bare anatase TiO2(101), surface Ti atom (bonded to 5 O, and to C of the adsorbate; 0.7 Å below the adsorbate-free surface's top heavy atom) beside intact adsorbed AlMe3, coverage 0.86 per nm² | r2SCAN+rVV10 | shortest bond length Ti-O 1.91 Å | longest bond length Ti-O 1.97 Å | bond length Ti-C (to the adsorbate) 2.37 Å
Si(100)-(2×1) with one OH and one H coadsorbed on each dimer in a non-alternating arrangement along the row, Ti atom (bonded to 4 O, and to O of the surface) of intact adsorbed Ti(OMe)4, coverage 0.85 per nm² | r2SCAN+rVV10 (remark: the surface is metastable, as it has a lower form; at best metastable, as a reacted form is lower) | shortest bond length Ti-O 1.80 Å | longest bond length Ti-O 1.86 Å | bond length Ti-O (to the surface) 2.30 Å | height above the adsorbate-free surface's top heavy atom 2.0 Å